We ran GFN1-xTB (tight binding) on BN (P-6m2) (+1% uniaxial strain along [11-20]) and found that its energy relative to the unstrained cell is 2.184 meV/atom and its uniaxial stress, positive in tension is 7.520 GPa.